Q: What does r2SCAN+rVV10 give for an MFM capacitor at 0 V (ferroelectric: tetragonal P4mm PbTiO3 (001), both electrodes: Au (001)) (17 cation planes thick, TiO2-terminated, fcc Au electrodes strained to the film, abrupt single-domain model) (remark: not checked against measurements; the electrode is strained by up to 5.7%; a band edge is near the Fermi level in r2SCAN+rVV10, so carriers may spill into the film)?
A: The out-of-plane polarization in the film's middle as a share of the bulk's is 82 %.